Calculated properties

## pair of neutral Zn and Pt atoms in vacuum, zero of energy at infinitely separated atoms, lowest electronic state obtained
scalar-relativistic MP2 results
remark: not checked against measurements; lacks spin-orbit coupling, which matters here
V(r = 1.6 Å): 8.253 eV
V(r = 1.8 Å): 1.156 eV
V(r = 2 Å): -1.367 eV

## pair of neutral Ni and Tc atoms in vacuum, zero of energy at infinitely separated atoms, lowest electronic state obtained
scalar-relativistic MP2 results
remark: not checked against measurements; far from CCSD(T), as second order isn't enough
V(r = 1.5 Å): 4.763 eV